Computed values

formula & theory & equilibrium interface separation d$_{eq}$ [Å] \\
\hline
Rh (111) deposited on In$_2$O$_3$ (110) (bixbyite type) & r2SCAN+rVV10 & 1.78 \\